- amorphous form of InGaZnO4, Zn atom (neighbours O at 1.92, 1.93 and 2.01 Å; H at 1.66 Å; nearest metal Zn at 2.93 Å; 1.66 Å from the defect) at interstitial H (charge -1; as H on metal; nearest metals Zn at 1.7 Å, Zn at 1.7 Å, Ga at 2.8 Å, Zn at 3.4 Å and Ga at 3.5 Å): DFT-r2SCAN (remark: such values missed their lab check; a learned potential made the glass; usually not the lowest form at this charge; includes a lasting rearrangement of the glass) ⁶⁷Zn quadrupole coupling constant (C_Q) 10.3 MHz, asymmetry parameter η of the electric field gradient tensor 0.69